Task: estimate the HSE06@PBE result for zinc-blende MgSe (F-43m).
Answer: computed smallest direct gap 3.561 eV
In experiments on MgSe (F-43m), the band gap is 4.0 eV (zincblende).

Q: What does DFT (LDA) give for a neutral Si-on-Ge antisite (site 1 of 3) in Ge3Si (R-3m) (72-atom cell, Si-rich) (remark: doubtful: it includes the strain energy of another functional's geometry)?
A: The formation enthalpy is 0.12 eV.

Task: estimate the DFT (LDA) result for Ge5Si2C (P3m1, No. 156).
Answer: atomic volume 18.9 A^3/atom

Task: estimate the PET-MAD-S 1.6 (machine-learned potential) result for Sc4AlInN6(010) (Pmmn, No. 59) (9.4 Å thick).
Answer: surface energy γ 2.77 J m-2